Computed values

[DFT-PBEsol] rhombohedral ScInGaAlO6 in R3 (remark: doubtful): hole mass (harmonic mean over directions) = 3.007 m_e
[PET-OMAD-S (machine-learned potential)] tetragonal GeSi2C2Sn in I-4m2 (remark: without LO-TO splitting): highest zone-center phonon frequency = 631 cm⁻¹
[LAK] RbKSn8P6O24 in R3: hole mass (harmonic mean over directions) = 2.089 m_e, energy of mixing from KSn4P3O12 and RbSn4P3O12 in the R3c structure = -0.041 meV/atom
[MACE-MPA-0 (machine-learned potential)] trigonal GeSiCSn in P3m1, (11-20) face, thickness t = 7.4 Å: surface energy = 0.9 J/m²
[DFT-r2SCAN] 4H-Ge in P63/mmc, (0001) surface, 13.4 Å film, hydrogen-capped: distance between the film's outermost nuclei other than H = 10.58 Å, shortest distance between two atoms other than H = 2.441 Å
[DFT-PBE] MoSi2-type AlAu2, neutral vacant Al site (VAl), 27-site supercell, μ_Al at the Al-rich limit: formation energy = 0.5 eV
[DFT-PBE] monoclinic AuAl in P21/m, (010) face, thickness t = 3.5 Å: mean distance to the nearest neighbour = 2.480 Å, distance between the film's outermost nuclei = 1.512 Å, shortest distance between two atoms = 2.480 Å
[DFT-PBEsol] ScAgS2 in R3m, (11-20) surface, 3.7 Å film: electron affinity = 3.9 eV